DFT results

r2SCAN meta-GGA run on moly disilicide (MoSi2) in I4/mmm, P hopping between interstitial positions, P kick-out mechanism on the Si sublattice, rate-limiting saddle for [001] diffusion, 2 Si and 4 Mo around P, host Si relaxed off-site finished: QTAIM atomic charge q(P) = -1.49 e, volume of the P atom's Bader basin = 15.6 Å3
r²SCAN on HSE06 geometries run on InGaZnO4 in P2/m, Tc on Ga's site, Ga and Zn ordered in rows, charge 0, spin 2, about Cs symmetry, nucleus: Ga with 5 O at 1.91 to 2.02 Å, 3.15 Å from the atom with the most spin (remark: the isotropic part lacks core polarization; in a test radical the isotropic part was over 25% off the all-electron value) finished: ⁶⁹Ga isotropic hyperfine coupling = 29.3 MHz, dipolar hyperfine coupling T(⁶⁹Ga) (A∥ = A_iso + 2T) = 0.93 MHz
LC-ωPBE-D3(BJ)/SMD//B3LYP-D4 run on Si-O bond-breaking step in wet etching of low-k SiCOH (modeled by the Si(OSiH3)(CH3)2-OSiH3 cluster) by aqueous H2F3⁻, 3 added explicit waters, c(etchant) = 1 mol/L, associative path instead of the lowest path located (remark: this method missed its lab check) finished: maximum Gibbs energy rise from the reactants or any minimum to a later transition state at 25 °C = 84.4 kJ/mol
r²SCAN+rVV10 on rescaled r²SCAN geometries run on zirconium(III) nitride (ZrN) in Fm-3m, O interstitial, ground-state configuration, O adjacent to 4 Zr and 4 N, for H2O reacting to give dissolved O and free H2 (remark: not checked against measurements) finished: E_sol (no ZPE) = 1.59 eV, E_sol incl. r2SCAN ZPE = 1.41 eV
r²SCAN+rVV10 run on zb-GaN:Zn,Ge with Zn on 25% and Ge on 25% of cation sites, relaxed lattice parameters and positions (zero stress), one Ga24Zn12Ge12N48 SQS, no configurational averaging finished: mean atomic charge of Ga from Bader analysis = 1.66 e, mean atomic charge of Ge from Bader analysis = 2.06 e, mean atomic charge of Zn from Bader analysis = 1.11 e, mean atomic charge of N from Bader analysis = -1.62 e
HSE06 hybrid DFT run on SiO2 on (1-100) GaN, Ga atom (bonded to 3 N at 1.85 to 1.88 Å; 2.4 Å from the defect's centre; 4.6 Å into the GaN from the interface) (the higher in binding energy of 2 such) at an N vacancy (charge +3; 3.4 Å into the GaN from the interface) in a stack (remark: one small model of the interface) finished: ground-state IAO charge of Ga = 0.89 e
r²SCAN+rVV10 run on bare monoclinic HfO2(001), F atom (in F3Si; bonded to Si; one of 2 alike) of reacted SiF4 (split into F3Si (on Hf and O) and F (on Hf)), coverage 0.95 per nm² (remark: the surface is metastable, as it has a lower form; other products may be lower) finished: interatomic distance between bonded F and Si atoms = 1.56 Å, Δz above the uppermost heavy atom of the adsorbate-free surface = 2.0 Å
RPBE//rev-vdW-DF2 run on the reaction Rh(EtCp)* + O* → Rh* + cyclo[C(CH2CH3)CH(O)CHCHCH]* on Rh(100) (remark: the saddle is only one stage's, and another may be higher; DFT didn't follow the whole path) finished: activation energy E_a (reference: reactants adsorbed separately) = 2.05 eV
HSE06 hybrid DFT run on Al2O3 on (0001) GaN, O atom (bonded to 3 Al at 1.73 to 1.86 Å; 2.4 Å from the defect's centre; 3.4 Å into the amorphous Al2O3 from the interface at the N face (000-1) of GaN) at interstitial H (charge -1; 5.2 Å into the amorphous Al2O3 from the interface at the Ga face (0001) of GaN) in a stack (remark: one small model of the interface; the glass has partly ordered; atoms move off their sites) finished: ground-state IAO charge of O = -0.93 e
r2SCAN meta-GGA run on Ir in Fm-3m, cleavage through a sheet of interstitial C in the (111) plane, 3.91 C per nm² or 1 per 4 primitive cells of the plane, neutral cell, cut between atomic planes 2.22 Å apart finished: energy per unit area to pull the two halves far apart without relaxation = 4.023 J/m^2
rev-vdW-DF2 run on bare Ni(111) surface, ordered monolayer of the carboxylic acid C7HF5O2 (R-COOH → RCOO* + ½ H2, R = pentafluorophenyl), Γ = 3.85 molecules nm⁻², 2/cell (remark: this kind of calculation missed its lab check) finished: monolayer height, measured from the uncoated surface's highest atom to the molecules' highest atom with H omitted = 8.0 Å
r²SCAN+rVV10 run on a shorted capacitor of polar (Pca21) Hf0.5Zr0.5O2 (001) between N-ended TiN(111) electrodes, 8 cation planes thick, ordered alloy, rock-salt TiN strained to fit the film, abrupt single-domain model, polarization counted from cubic fluorite, with 1/2 O added for each outermost cation at its top interface, polarized toward the top interface, at the interface that the polarization points toward (remark: not checked against measurements; an electrode reconstructed) finished: d(outermost film cations–first electrode plane) = 3.68 Å, rumpling of the electrode's first atomic plane = 0.38 Å, Q_Bader/A of the electrode's nearer half = 2.15 e/nm², average net Bader charge of the outermost O in the film = -1.27 e, greatest out-of-plane protrusion of the film's O atoms past its interfacial cation layer = 1.31 Å
r²SCAN+rVV10 run on (Ge)(O)(Si)Si dangling-bond center, with the DB on the central Si, near the SiO2/Si0.5Ge0.5(001) interface (Si0.5Ge0.5 coherently strained to Si), 0.7 Å into the Si0.5Ge0.5 from interface 2, total charge 0, reaction: Si• + HF → Si-F + H (remark: one path at one site in one model; the released atom ends up bonded, not free; an end point may not be fully relaxed; more than one step, with one saddle converged; the path dips below its end; not checked against measurements) finished: activation energy for the reverse reaction, E_a,r = 1.22 eV
r2SCAN meta-GGA run on trimolybdenum silicide (Mo3Si) in Pm-3n, free-standing (111) slab, 0.74 nm thick,, thickness 11 atomic layers, two Si-terminated surfaces, T = 300 K, I ∥ [1-21] (remark: not checked against measurements) finished: ballistic Landauer conductance per width = 3.27 G₀/nm, ballistic conductance per unit cross-sectional area = 0.342 ×10¹⁵ S/m², ballistic conductance per area normalized to the bulk value = 0.430, ratio of electrical conductivity to that of the bulk for a common constant relaxation time = 0.116
transition-state theory on r²SCAN+rVV10 run on chlorinated α-Al2O3(0001) bearing 5.1 nm⁻² terminal Cl and 5.1 nm⁻² bridging OH, reaction O-H* + Si2Cl6 → O-Si(SiCl3)Cl2* + HCl (first ligand exchange; SiCl3 = trichlorosilyl), 1.37 nm² supercell (remark: this method missed its lab check on barriers) finished: log10 of the barrier-crossing rate in s⁻¹ per vacant site from the gas phase at 100 °C and 1 Torr = -37.4, log10 of the barrier-crossing rate in s⁻¹ per vacant site from the gas phase at 200 °C and 1 Torr = -29.6, log10 of the barrier-crossing rate in s⁻¹ per vacant site from the gas phase at 300 °C and 1 Torr = -24.5, log10 of the barrier-crossing rate in s⁻¹ per vacant site from the gas phase at 400 °C and 1 Torr = -20.9, log10 k for the surface reaction of the adsorbed reactant (k in s⁻¹, 100 °C) = -28.4, log10 k for the surface reaction of the adsorbed reactant (k in s⁻¹, 200 °C) = -20.0
GGA-PBEsol run on β-Si3N4(0001) covered with NH2 (6.0 nm⁻²) and NH (6.0 nm⁻²), band of the antisymmetric C-H stretch of CH3 bonded to N (the higher in wavenumber of 2 such; 2 modes per cell) at the reacting site before the step N-Hf(NH2)(NMe2)2* + NH3 → N-Hf(NH2)2(NMe2)* + HNMe2 (earlier: Hf(NMe2)4 binds at N-H and loses NMe2 as HNMe2, then NH3 replaces the grafted group's NMe2 with NH2, releasing HNMe2), cell area 1.5 nm² (remark: such values missed their lab check in r2SCAN+rVV10) finished: intensity-weighted band center in the harmonic approximation = 2999 1/cm